{"compound": "MgO", "space_group": "Fm3̄m", "system": "Mg-site Pd, charge 0, spin 1, about Oh symmetry, nucleus: Mg with 6 O at 2.10 to 2.11 Å, 2.98 Å from the atom with the most spin, mean of 12 alike", "method": "r2SCAN on HSE06 geometries", "remark": "the isotropic part lacks core polarization", "isotropic part of the ²⁵Mg hyperfine tensor [MHz]": 0.37, "b(²⁵Mg) = (A∥ − a)/2 [MHz]": -0.12}
{"compound": "HfO2", "space_group": "Pca21", "system": "F on O's site next to Mg on Hf's site, charge 0, spin 1/2, on the O site with 3 Hf at a mean 2.10 Å, about C1 symmetry, nucleus: Mg with 6 O at 2.08 to 2.30 Å and 1 F at 2.33 Å, part of the defect, 2.1 Å from the atom with the most spin", "method": "DD-PBE0 on HSE06 geometries", "remark": "this charge is never the stable one; the electron may be partly the host's own; the isotropic part lacks core polarization", "isotropic part of the ²⁵Mg hyperfine tensor [MHz]": 2.83, "b(²⁵Mg) = (A∥ − a)/2 [MHz]": -0.24}
{"compound": "beta-Ga2O3", "space_group": "C2/m", "system": "Hf on Ga's site next to Mg on Ga's site, charge +1, spin 1/2, on the Ga site with 6 O at a mean 2.00 Å and the Ga site with 6 O at a mean 2.00 Å, about C1 symmetry, nucleus: Mg with 6 O at 1.98 to 2.12 Å, part of the defect, 2.12 Å from the atom with the most spin", "method": "DD-PBE0 on HSE06 geometries", "remark": "the isotropic part lacks core polarization", "isotropic part of the ²⁵Mg hyperfine tensor [MHz]": 2.08, "b(²⁵Mg) = (A∥ − a)/2 [MHz]": -0.30}
{"compound": "C", "space_group": "Fd-3m", "system": "As on C's site next to Mg on C's site, charge 0, spin 1/2, about C3v symmetry, nucleus: Mg with 9 C at 1.82 to 2.19 Å and 1 As at 2.19 Å, part of the defect, 2.19 Å from the atom with the most spin", "method": "HSE06 hybrid DFT", "remark": "the isotropic part lacks core polarization", "isotropic part of the ²⁵Mg hyperfine tensor [MHz]": -35.7, "b(²⁵Mg) = (A∥ − a)/2 [MHz]": -0.09}